Calculated properties

At the level of a mean-field microkinetic model on r2SCAN+rVV10//rev-vdW-DF2 (worse than guessing on published processes), thermal ALD of TiSi2 on Si-terminated C49-TiSi2(021) (axes a < c < b) from Ti(N(CH3)2)2Cl2, then Si2H6 (doses: 10 Pa for 2 s then 100 Pa for 10 s, with 5 s purges) (remark: this model missed its lab check; growth from the precursor alone may be false; the model has no sink for the precursor's carbon, so any that stays limits growth; some by-products' volatility is assumed; self-limited growth, with solid Si3N4 favoured; the precursor alone deposits more if its residues can form a compound; not yet steady) shows a net Si growth per cycle (400 °C) of 0.49 atoms/nm² and a net Ti growth per cycle (400 °C) of 0.24 atoms/nm².